Computed values

IrF adsorbed on Ir(211) precovered with 5.5 F per nm², 1.09 nm² cell by optB88-vdW//rev-vdW-DF2 (remark: the same calculation in rev-vdW-DF2 missed its lab check on clean surfaces) -> formation energy referenced to solid Ir and gas-phase HF and H2 0.45 eV, adsorption energy difference from the bare surface (positive if weaker) 0.76 eV
SiH adsorbed on Si-terminated ZrSi2(021) (axes c < a < b) by rev-vdW-DF2 (remark: this method missed its lab check) -> energy of formation from SiH4(g) and H2(g) -0.77 eV
Rh(CH2CHCH2)(CH2CHCH) adsorbed on Rh(211) by RPBE//rev-vdW-DF2 (remark: the same calculation in rev-vdW-DF2 missed its lab check) -> formation energy referenced to solid Rh and gas-phase CH4 and H2 6.30 eV
cyclo[C(C)CCHC(CC)CHCH] adsorbed on Ru(0001) precovered with 9.8 O per nm², 1.02 nm² cell by RPBE//rev-vdW-DF2 (remark: the same calculation in rev-vdW-DF2 missed its lab check on clean surfaces; the layer rearranges into a higher form than its reference, and a lower one may exist) -> energy of formation from CH4(g) and H2(g) 16.93 eV, adsorption energy difference from the bare surface (positive if weaker) 3.69 eV
hydrogen-occupied oxygen vacancy (one H) in a-In-Ga-Zn-O, metal atomic ratio In:Ga:Zn = 1:2:1, mean over sites, Fermi level at the conduction band minimum, against ½O2 and ½H2 by HSE06 (relaxed in HSE06) (remark: a learned potential made the glass; not checked against measurements) -> defect formation energy E^f[X^q] for q = +1 3.28 eV
interstitially incorporated N2 molecule in amorphous InGaZnO4 prepared by melt quenching at 3 K/ps, at a site beside a void where it rests at charge 0 as an N2 molecule, with N bonded to no metal, and N bonded to no metal, Fermi level at the conduction band minimum, against N2 gas by r2SCAN meta-GGA (remark: a learned potential made the glass; not checked against measurements; without dispersion; one site in one model) -> defect formation energy E^f[X^q] for q = 0 1.25 eV
Ni(acac) adsorbed on Si-terminated NiSi2(111), acac: acetylacetonate by r2SCAN+rVV10//rev-vdW-DF2 (remark: the same calculation in rev-vdW-DF2 missed its lab check) -> formation energy referenced to solid Ni and gas-phase CH4, H2O and H2 4.14 eV
H at an interstitial site in amorphous In-Ga-Zn oxide (In:Ga:Zn = 1:3:2 at. ratio), mean over sites, Fermi level at the conduction band minimum, against ½H2 by HISS (remark: a learned potential made the glass; not checked against measurements; some of its traps are shallow in r2SCAN, and may ionise in a larger cell) -> defect formation energy E^f[X^q] for q = -1 0.26 eV
Ta monovacancy in a-TaB2, mean over sites by r2SCAN meta-GGA (remark: not checked against measurements; a learned potential made the glass; sites were chosen for an easy hop of the host's atom) -> formation energy referenced to bulk Ta 2.41 eV
W(CH3)4 adsorbed on Si-terminated tetragonal WSi2(112) by optB88-vdW//rev-vdW-DF2 (remark: the same calculation in rev-vdW-DF2 missed its lab check; some starts fell apart, so it may be short-lived) -> formation energy referenced to solid W and gas-phase CH4 and H2 3.24 eV
MoH2Cp adsorbed on Mo(110) by r2SCAN+rVV10//rev-vdW-DF2 (remark: the same calculation in rev-vdW-DF2 missed its lab check) -> formation energy referenced to solid Mo and gas-phase CH4 and H2 3.73 eV
interstitial H near the interface of monoclinic HfO2(001) on amorphous SiO2, 3.2 Å into the amorphous SiO2 from interface 2, bonded to 1 O at charge +1, bonded to 1 Si at charge -1, Fermi level at the VBM of monoclinic HfO2, against H2 molecules by r2SCAN meta-GGA (remark: one site in one model; not checked against measurements) -> E^f (q = 0) 2.26 eV